Computed values

With r2SCAN meta-GGA, we obtain for a Zn atom (neighbours O at 1.83 and 2.09 Å; H at 1.63 Å; nearest metal In at 2.76 Å; 1.63 Å from the defect) at an O vacancy holding one H (charge 0; as H on metal; the missing O was bonded to 2 In and 1 Zn; nearest metals Zn at 1.7 Å, In at 2.3 Å, In at 2.4 Å, Ga at 3.2 Å and Ga at 3.7 Å) in InGaZnO4 in a low-density amorphous state at 4.75 g/cm³ (remark: not checked against measurements; a learned potential made the glass; the isotropic part lacks core polarization; this form is never the stable one in HSE06) an isotropic HFCC of ⁶⁷Zn of -1.0 MHz, a smallest-magnitude ⁶⁷Zn A-tensor principal component of -5.3 MHz, an intermediate-magnitude principal value of the ⁶⁷Zn hyperfine tensor of -7.4 MHz and a ⁶⁷Zn hyperfine tensor eigenvalue of greatest magnitude of 9.8 MHz.